Q: What does r2SCAN with HSE06 band edges give for an O monovacancy (VO) in dysprosium iodate (Dy(IO3)3) (P21/c, monoclinic) (site 4e at 0.22 0.21 0.82) (remark: further charges may be stable)?
A: The unpaired electrons (charge +2) is 0.00, the unpaired electrons (charge +1) is 1 and the unpaired electrons (charge 0) is 0.00.

Task: estimate the r2SCAN+rVV10 with HSE06 band edges result for Ni on the Sn site (NiSn) in Ag2CdSnSeS3 (Cm, monoclinic) (remark: further charges may be stable).
Answer: unpaired electrons (charge +1) 5, unpaired electrons (charge 0) 4 and unpaired electrons (charge -1) 3

Q: What does r2SCAN+rVV10 with HSE06 band edges give for an Al monovacancy (VAl) in CuHg2AlSe4 (I-4, tetragonal) (remark: further charges may be stable)?
A: The unpaired electrons (charge 0) is 1, the unpaired electrons (charge -1) is 0.00 and the unpaired electrons (charge -3) is 0.00.

Task: estimate the r2SCAN with HSE06 band edges result for P on the S site (PS) in zinc-blende ZnS (F-43m, cubic).
Answer: unpaired electrons (charge +2) 1, unpaired electrons (charge +1) 0.00, unpaired electrons (charge 0) 1 and unpaired electrons (charge -1) 0.00

Q: What does r2SCAN with HSE06 band edges give for Ca on Zr's site in perovskite CaZrS3 (Pnma) (remark: further charges may be stable)?
A: The unpaired electrons (charge 0) is 0.00, the unpaired electrons (charge -1) is 1 and the unpaired electrons (charge -2) is 0.00.

Task: estimate the r2SCAN+rVV10 with HSE06 band edges result for a Zn interstitial (Zn_i) in zinc telluride (ZnTe) (F-43m, cubic).
Answer: unpaired electrons (charge +2) 0.00, unpaired electrons (charge +1) 1 and unpaired electrons (charge 0) 0.00

Q: What does r2SCAN with HSE06 band edges give for vanadium on the Cu site in YCuOSe (P4/nmm, tetragonal)?
A: The unpaired electrons (charge +2) is 2, the unpaired electrons (charge +1) is 3, the unpaired electrons (charge 0) is 4, the unpaired electrons (charge -1) is 5 and the unpaired electrons (charge -2) is 4.

Q: What does r2SCAN+rVV10 with HSE06 band edges give for Cd vacancy in zinc-blende CdTe (F-43m)?
A: The unpaired electrons (charge -1) is 1 and the unpaired electrons (charge -2) is 0.00.